Simulation summary

compound	system	method	remark	result
atomically rough MnP-structured RhSi(010) (self-adatom coverage 0.5 ML, random lattice sites)	mean of 2 realizations, slab cross-section 142 Å²	r2SCAN + Boltzmann transport	this method missed its lab check on pure metals	drift-momentum loss fraction 1 − p on electron scattering (specular = 0) 0.821; excess resistivity × film thickness per surface, thick-film limit, mean over current directions 163.59 μΩ cm nm; Δρ·d per surface, thick-film limit, I ∥ [100] 286.92 μΩ cm nm; Δρ·d per surface, thick-film limit, I ∥ [001] 41.59 μΩ cm nm
Al/F co-substituted rutile TiO₂ (1 Ti-site Al and 1 O-site F per 8 f.u.)	lowest-energy configuration found, (001) film under -2% biaxial strain, space group Cm, ideal rutile axes with a ≤ b	LDA	not checked against measurements	cell parameter a 4.446 angstrom; cell parameter along the b axis 4.446 angstrom; c lattice parameter 2.957 angstrom; V per formula unit 29.22 Å³; max(abs(α − 90°), abs(β − 90°), abs(γ − 90°)) 0.8 deg
reaction Ru(chd)(CO)* → Ru(CO)* + chd* on Ru(10-15)	chd: 1,3-cyclohexadiene	harmonic transition-state theory on RPBE//rev-vdW-DF2	-	lg(k_fwd/s⁻¹) at 200 °C 7.7; lg(k_fwd/s⁻¹) at 300 °C 8.8; lg(k_fwd/s⁻¹) at 400 °C 9.6; log10 of the site-normalized backward rate constant in s⁻¹ at unit coverages, 300 °C 3.9
Si-terminated (210) surface of HfSi (indexed with b < c < a) with a layer of adsorbed H atoms	cell cross-section 1.07 nm^2	rev-vdW-DF2	not checked against measurements; the surface itself rearranges; at best metastable in rev-vdW-DF2	average formation energy per adsorbate with respect to H₂ gas, 23.4 adsorbates/nm² -0.03 eV